## Al3CrSc2 (P6_3/mmc, #194)
r2SCAN results
remark: metallic, and in good metals electrons carry most of the heat
bulk over shear modulus: 1.18
longitudinal sound speed: 7.63 km/s
transverse sound speed: 4.82 km/s
mean sound speed: 5.30 km/s
Debye temperature: 603 K
minimum lattice thermal conductivity: 1.4 W/(m K)